DFT results

With r2SCAN+U, we obtain for Na3Ga3VO8 (C2/m, monoclinic) an electron density of states mass of 8.2 m_e, an effective density of conduction states at 300 K of 5.8e+20 per cm³, a distance to the next conduction band of its spin of 0.09 eV, a hole mass of 18 m_e, a hole density of states mass of 13 m_e and an effective density of valence states at 300 K of 1.2e+21 per cm³.
Calculations on InGaUCl6 (P-31c, trigonal) with r2SCAN+U yield an electron density of states mass of 14 m_e, an effective density of conduction states at 300 K of 1.3e+21 per cm³, a distance to the next conduction band of its spin of 0.00 eV, a distance to the conduction bottom of the other spin of 0.92 eV, a hole mass of 1.1 m_e and a hole density of states mass of 0.72 m_e.
With r2SCAN+rVV10, we obtain for Hg2As3Cl (C2/c, monoclinic) an electron density of states mass of 0.75 m_e, an effective density of conduction states at 300 K of 1.6e+19 per cm³, a distance to the next conduction band of 0.90 eV, a hole mass of 0.66 m_e, a hole density of states mass of 1.6 m_e and an effective density of valence states at 300 K of 5.3e+19 per cm³.
With r²SCAN, we obtain for ZnGaAsS (R3m, rhombohedral) an electron density of states mass of 0.13 m_e, an effective density of conduction states at 300 K of 1.2e+18 per cm³, a distance to the next conduction band of 0.61 eV, a hole mass of 0.40 m_e, a hole density of states mass of 1.0 m_e and an effective density of valence states at 300 K of 2.5e+19 per cm³.